Calculated properties

| Crystal | Space group | Case | Method | Result | experiment |
|---|---|---|---|---|---|
| orthorhombic InAgPdAu | Pmmm | - | HSE06 | average DOS within approximately ±0.2 eV of the Fermi level 0.319 states/eV per atom; mean magnitude of the group velocity on the Fermi surface 9.257 10⁵ m/s | - |
| tetragonal Sc3LaN4 | P4/mmm | on the lattice of YSc3N4 | HSE06 | average DOS within approximately ±0.2 eV of the Fermi level 0.096 states/eV per atom | - |
| orthorhombic CoMn | Pmma | at 2 GPa | r2SCAN | average DOS within approximately ±0.2 eV of the Fermi level 0.819 states/eV per atom; mean magnitude of the group velocity on the Fermi surface 3.158 10⁵ m/s | - |
| cubic Fe3Si (triiron silicide) | Fm-3m | -2.4% uniaxial strain along [001] | MVS | average DOS within approximately ±0.2 eV of the Fermi level 0.735 states/eV per atom; mean magnitude of the group velocity on the Fermi surface 4.019 10⁵ m/s; spin polarisation of the electronic states near the Fermi level -52.47 %; largest on-site spin moment 2.716 μB | unstrained Fe3Si (D0_3 (AlFe3 type), Fm-3m): ordered moment = 2.2 μB (for Fe, 0 K, C site) |